r²SCAN+rVV10 gives the reaction O-ZnCl* + H2O → O-Zn(OH)* + HCl (co-reactant's ligand exchange; following O-H* + ZnCl2 → O-ZnCl* + HCl; the grafted Zn is bonded to one O and one OH of the surface) on SiO2(101) (α-cristobalite, 4.9 single silanols/nm²) (cell area 1.63 nm²) (remark: this method missed its lab check on barriers) a forward barrier from the adsorbed state of 1.46 eV, an ETS relative to the separated reactants of 0.40 eV, a reverse barrier from the adsorbed products of 0.05 eV and an overall Ea (max. rise from any state to a later state, incl. desorption) of 1.88 eV.

r²SCAN+rVV10 gives the etch step (*Ge)GeHF2 → *GeF + GeHF(g) (GeHF leaving) on Ge(111) surface with each topmost Ge atom bonded to one H atom (cell area 1.25 nm²) (remark: this method missed its lab check on barriers; the products lie above the transition state; the saddle covers only part of the step) an Ea of 1.39 eV and an overall Ea (max. rise from any state to a later one, incl. desorption) of 2.01 eV.

HSE06-D3(BJ)//r²SCAN+rVV10 gives the etch step (*Si)SiF3 + HCl(g) → *SiH + SiClF3(g) (HCl breaking the last Si-Si back bond; once the site has reacted with 2 HF) on Si(110) surface with each topmost Si atom bonded to one H atom (cell area 1.25 nm²) (remark: r2SCAN+rVV10 missed its lab check on barriers; a lower path may exist) a forward barrier from the adsorbed state of 2.78 eV and a barrier height relative to the separated reactants of 2.58 eV.